First-principles data

Task: estimate the r2SCAN+rVV10 result for a Ti atom (in C12H30N3Ti; bonded to 3 N, and to O of the surface) of the adsorbed product of the step O-H* + Ti(NEt2)4 → O-Ti(NEt2)3* + HNEt2 on hydroxylated anatase TiO2(001), with 4.7 terminal OH per nm² (coverage 0.78 per nm²) (remark: the real surface's full reconstruction is left out; the product may have lower forms).
Answer: shortest Ti–N bond length 1.88 Å, longest Ti–N bond 1.89 Å, Ti–O(surf) bond length 1.97 Å and vertical distance above the highest heavy atom of the adsorbate-free surface 2.0 Å

Q: What does r2SCAN+rVV10 give for a surface Ti atom (bonded to 5 N, and to N of the adsorbate; 0.2 Å above the adsorbate-free surface's top heavy atom) beside the adsorbed product of the step SiH2(NHtBu)2 → SiH2(NHtBu)* + NHtBu* on pristine TiN (100) facet (adsorbate coverage of 0.86 per nm²) (remark: the program warned about the relaxation's electronic state; the product may have lower forms)?
A: The shortest Ti–N bond length is 2.11 Å, the longest Ti–N bond is 2.31 Å and the interatomic distance of the Ti-N bond (substrate to adsorbate) is 1.97 Å.